We ran r2SCAN+rVV10 on LaAgSe₂ in Pm and found that its dNN(Ag–Se) is 2.57 Å and its dNN(La–Se) is 2.97 Å.
We ran r²SCAN on VPt₇ in I4/mmm and found that its interband contribution to ε2 at 3 eV is 16 and its interband contribution to ε2 at 5 eV is 5.5.
When Y₂Pd₃ in Cmce is calculated with r²SCAN, the mean atomic volume is 20.7 A^3/atom.
When HfPdAgIn in F-43m is calculated with r²SCAN, the computed Eg (with SOC) is 0.00 eV.
When Zr₅TiZn₆ in Cmmm is calculated with r²SCAN, the bulk modulus is 112 GPa.
We ran r2SCAN + spin-orbit coupling on C₁₅H₆CuN₇S in Pmn2₁ and found that its SOC-corrected r2SCAN band gap is 0.85 eV.
When AlSBr in C2/m is calculated with r2SCAN+rVV10 shifted to the HSE06 gap, the index of refraction at 589 nm along a principal axis tilted 57° from a is 1.95, the refractive index for 589 nm light polarised parallel to the b-axis is 2.00 and the 589 nm refractive index for polarization 32° off the c-axis is 2.06.
When MgCrPd₁₄ in P4/mmm is calculated with r²SCAN, the logarithmic derivative of the magnetic moment with respect to volume is 2.93 and the bulk modulus (K) is 169 GPa.
When MnPd₁₁ in Immm is calculated with r²SCAN, the mean atomic volume is 14.9 A^3/atom.
We ran r2SCAN+rVV10 on ordered BaAgAs₀.₅P₀.₅ in P-6m2 and found that its magnitude of the As quadrupole coupling constant is 72.3 MHz, its highest nuclear quadrupole resonance frequency of arsenic is 36.2 MHz, its EFG Vzz (P) is -5.00 ×10²¹ V/m² and its EFG asymmetry parameter η at the P site is 0.00.
When CaRhPtGa₂ in I-4m2 is calculated with r²SCAN, the Ga 4p orbital occupancy per atom is 2.4 and the band center ε_4p − EF of occupied Ga states is -3.15 eV.
We ran r2SCAN+U on NiAuF₆ in C2/c and found that its mean atomic volume is 12.2 A^3/atom.
When Sr₂La₄Sb₃N₂ in I4/mmm is calculated with r2SCAN+rVV10, the unscreened intraband plasma energy is 1.79 eV, the minimum Drude plasma frequency over polarization directions is 0.28 eV, the lowest plasmon energy is 0.74 eV, the width Δ(ħω) of the transparency band above the plasmon is 0.49 eV, the solar absorptance αs (opaque) is 68 % and the fraction of daylight transmitted by a 10-nm-thick film is 51 %.
We ran r²SCAN on Dy₂Tl in Pmmn and found that its total magnetic moment μ_tot excluding 4f electrons is 0.88 μB per formula unit, its magnetization μ₀M without 4f moments is 0.12 T and its P(EF) in % without 4f magnetic moments is 52.
We ran r²SCAN on TaZn5 in Cmmm and found that its unscreened intraband plasma energy is 4.93 eV, its minimum Drude plasma frequency over polarization directions is 4.34 eV, its lowest plasmon energy is 14.83 eV, its solar absorptance αs (opaque) is 46 %, its fraction of daylight transmitted by a 10-nm-thick film is 23 % and its hyperbolic bandwidth is 0.00 eV.
When Zr3Ir2PdIn2Al in Amm2 is calculated with r²SCAN, the unscreened intraband plasma energy is 2.80 eV, the minimum Drude plasma frequency over polarization directions is 1.16 eV, the lowest plasmon energy is 14.78 eV, the solar absorptance αs (opaque) is 45 %, the fraction of daylight transmitted by a 10-nm-thick film is 19 % and the hyperbolic bandwidth is 0.03 eV.